## HfO$_2$ (amorphous, 6.7 surface F per nm²), F atom (bonded to B) of intact adsorbed BF3, coverage = 0.84/nm2
HSE06 ΔSCF on r²SCAN+rVV10 geometries results
remark: its lab check passed, but had no case like this; one small patch, and a learned potential made the glass; the surface is metastable, as it has a lower form
binding energy E$_b$ of the fluorine 1s level with respect to the vacuum level of the surface without adsorbates (calibrated to one measured line): 691.75 eV